At the HSE06 on r2SCAN geometries level, an O atom (bonded to 2 In and 2 Zn; 3.40 Å from the defect) at interstitial H (charge -1; as a hydroxyl; nearest metals In at 2.7 Å, In at 2.7 Å, In at 2.9 Å, In at 3.1 Å and Zn at 3.1 Å) in amorphous oxide of In and Zn in the atomic ratio 1:1 (remark: such values missed their lab check; a learned potential made the glass; it may ionize in a larger cell; metals trap two of the electrons, and in HSE06 such forms are almost never as stable as charge +1; includes a lasting rearrangement of the glass) shows a ¹⁷O quadrupole coupling constant (C_Q) of -2.46 MHz.
At the r2SCAN meta-GGA level, (Mg, Hf)-codoped w-AlN with Mg on 16.7% and Hf on 16.7% of cation sites (film orientation (0001), -3% biaxial strain, single quasi-random Al32Mg8Hf8N48 supercell, mono-domain) (remark: not checked against measurements) shows an elastic constant C11 of 344 GPa, an elastic constant C12 of 162 GPa, an elastic constant C13 of 122 GPa, an elastic constant C33 of 312 GPa and an elastic constant C44 of 81 GPa.
According to HSE06 on r2SCAN geometries, a Zn atom (bonded to 4 O at 1.89 to 2.22 Å) in amorphous oxide of In and Zn in the atomic ratio 1:3 (quenched sample no. 4, free of defects) (remark: such values missed their lab check; a learned potential made the glass) has a ⁶⁷Zn quadrupole coupling C_Q (eQV_zz/h) of 35.8 MHz.
According to optB88-vdW//r2SCAN+rVV10, the reaction Mo(NMe2)4 → C8H23MoN4* + H* (by C-H scission; Mo(NMe2)4 = tetrakis(dimethylamido)molybdenum) at a full inhibitor layer of (dimethylamino)trimethylsilane (bound by SiMe3(NMe2) → SiC5H14N* + ½ H2; 2.0 per nm²) on pristine W(110) (slab cell with a surface area of 1.48 nm²) (remark: not checked against measurements; an unconfirmed saddle) has an apparent activation energy relative to the separated reactants of 0.81 eV, a reaction barrier from the adsorbed state of 1.61 eV and a shift of the transition-state energy by the inhibitor, inhibited less uninhibited surface, each at its best site of 4.45 eV.